{"compound": "clean Mo(110)", "system": "ordered monolayer of the carboxylic acid C8H8O2 (R-COOH → RCOO* + ½ H2, R = benzyl), molecules packed at 4.09 per nm², 2 to a cell", "method": "BEEF-vdW on rev-vdW-DF2 geometries", "remark": "not checked against measurements", "work function of the unfunctionalized surface [eV]": 4.79}
{"compound": "bare Ta(110)", "system": "ordered monolayer of the carboxylic acid C12H25NO2 (R-COOH → RCOO* + ½ H2, R = 11-aminoundecyl), 4.35 molecules per nm², 1 per cell", "method": "r2SCAN+rVV10 on rev-vdW-DF2 geometries", "remark": "not checked against measurements", "work function of the unfunctionalized surface [eV]": 5.01}
{"compound": "clean Ru(0001)", "system": "ordered monolayer of the carboxylic acid C7H5F9O2 (R-COOH → RCOO* + ½ H2, R = 1H,1H,2H,2H-perfluorohexyl), molecules packed at 3.17 per nm², 2 to a cell", "method": "optB88-vdW on rev-vdW-DF2 geometries", "remark": "not checked against measurements; noisy by about 0.05 eV", "work function of the unfunctionalized surface [eV]": 5.32}
{"compound": "clean NiAl(110)", "system": "ordered monolayer of the thiol C10H5F17S (R-SH → RS* + ½ H2, R = 1H,1H,2H,2H-perfluorodecyl), molecules packed at 2.47 per nm², 2 to a cell", "method": "optB88-vdW on rev-vdW-DF2 geometries", "remark": "not checked against measurements; noisy by about 0.05 eV", "work function of the unfunctionalized surface [eV]": 4.88}
{"compound": "clean Au(111)", "system": "ordered monolayer of the alcohol C10H5F17O (R-OH → RO* + ½ H2, R = 1H,1H,2H,2H-perfluorodecyl), molecules packed at 2.75 per nm², 1 to a cell", "method": "optB88-vdW on rev-vdW-DF2 geometries", "remark": "not checked against measurements; noisy by about 0.05 eV; without the herringbone reconstruction", "work function of the unfunctionalized surface [eV]": 5.49}
{"compound": "clean Ir(111)", "system": "ordered monolayer of the phosphonic acid C7H9O3P (R-PO(OH)2 → RPO3H* + ½ H2, R = benzyl), molecules packed at 3.93 per nm², 2 to a cell", "method": "rev-vdW-DF2", "remark": "not checked against measurements", "work function of the unfunctionalized surface [eV]": 5.79}
{"compound": "clean θ-TaN(0001) slab terminated in Ta", "system": "ordered monolayer of the carboxylic acid C19H38O2 (R-COOH → RCOO* + ½ H2, R = octadecyl), molecules packed at 3.84 per nm², 2 to a cell", "method": "optB88-vdW on rev-vdW-DF2 geometries", "remark": "not checked against measurements; noisy by about 0.05 eV", "work function of the unfunctionalized surface [eV]": 5.26}
{"compound": "clean Al(111)", "system": "ordered monolayer of the sulfonic acid C12H26O3S (R-SO3H → RSO3* + ½ H2, R = dodecyl), molecules packed at 4.15 per nm², 2 to a cell", "method": "r2SCAN+rVV10 on rev-vdW-DF2 geometries", "remark": "not checked against measurements", "work function of the unfunctionalized surface [eV]": 4.15}
{"compound": "clean Re(0001)", "system": "ordered monolayer of the carboxylic acid C11H5F17O2 (R-COOH → RCOO* + ½ H2, R = 1H,1H,2H,2H-perfluorodecyl), molecules packed at 2.54 per nm², 1 to a cell", "method": "optB88-vdW on rev-vdW-DF2 geometries", "remark": "not checked against measurements; noisy by about 0.05 eV", "work function of the unfunctionalized surface [eV]": 5.26}
{"compound": "clean Rh(111)", "system": "ordered monolayer of the carboxylic acid C7H5F9O2 (R-COOH → RCOO* + ½ H2, R = 1H,1H,2H,2H-perfluorohexyl), molecules packed at 2.68 per nm², 1 to a cell", "method": "optB88-vdW on rev-vdW-DF2 geometries", "remark": "not checked against measurements; noisy by about 0.05 eV", "work function of the unfunctionalized surface [eV]": 5.46}
{"compound": "clean Ag(111)", "system": "ordered monolayer of the phosphonic acid C12H24F3O3P (R-PO(OH)2 → RPO3H* + ½ H2, R = 12,12,12-trifluorododecyl), molecules packed at 3.97 per nm², 2 to a cell", "method": "optB88-vdW on rev-vdW-DF2 geometries", "remark": "not checked against measurements; noisy by about 0.05 eV", "work function of the unfunctionalized surface [eV]": 4.81}
{"compound": "clean Pt(111)", "system": "ordered monolayer of the sulfonic acid C8H18O3S (R-SO3H → RSO3* + ½ H2, R = octyl), molecules packed at 4.28 per nm², 2 to a cell", "method": "rev-vdW-DF2", "remark": "not checked against measurements", "work function of the unfunctionalized surface [eV]": 5.99}
{"compound": "bare WC(0001), ending in W", "system": "ordered monolayer of the thiol C8H18S (R-SH → RS* + ½ H2, R = octyl), molecules packed at 5.47 per nm², 2 to a cell", "method": "optB88-vdW on rev-vdW-DF2 geometries", "remark": "not checked against measurements; noisy by about 0.05 eV", "work function of the unfunctionalized surface [eV]": 5.08}
{"compound": "clean TiC(100)", "system": "ordered monolayer of the thiol C18H38S (R-SH → RS* + ½ H2, R = octadecyl), molecules packed at 5.36 per nm², 1 to a cell", "method": "optB88-vdW on rev-vdW-DF2 geometries", "remark": "not checked against measurements; noisy by about 0.05 eV", "work function of the unfunctionalized surface [eV]": 4.69}
{"compound": "clean RuO2(110)", "system": "ordered monolayer of the thiol C4H10S (R-SH → RS* + H*, R = butyl, H* on a surface anion), molecules packed at 5.1 per nm², 2 to a cell", "method": "r2SCAN+rVV10 on rev-vdW-DF2 geometries", "remark": "not checked against measurements; r2SCAN+rVV10's magnetism here may be an artefact", "work function of the unfunctionalized surface [eV]": 5.61}
{"compound": "clean Cu(110)", "system": "ordered monolayer of the amine C4H11N (R-NH2 → RNH2*, R = butyl), molecules packed at 4.46 per nm², 2 to a cell", "method": "rev-vdW-DF2", "remark": "not checked against measurements", "work function of the unfunctionalized surface [eV]": 4.72}
{"compound": "clean Ti(0001)", "system": "ordered monolayer of the thiol C10H5F17S (R-SH → RS* + ½ H2, R = 1H,1H,2H,2H-perfluorodecyl), molecules packed at 3.37 per nm², 1 to a cell", "method": "r2SCAN+rVV10 on rev-vdW-DF2 geometries", "remark": "not checked against measurements; r2SCAN+rVV10's magnetism here may be an artefact", "work function of the unfunctionalized surface [eV]": 4.62}
{"compound": "clean Ni(111)", "system": "ordered monolayer of the phosphonic acid C11H25O4P (R-PO(OH)2 → RPO3H* + ½ H2, R = 11-hydroxyundecyl), molecules packed at 3.21 per nm², 1 to a cell", "method": "optB88-vdW on rev-vdW-DF2 geometries", "remark": "not checked against measurements; noisy by about 0.05 eV", "work function of the unfunctionalized surface [eV]": 5.38}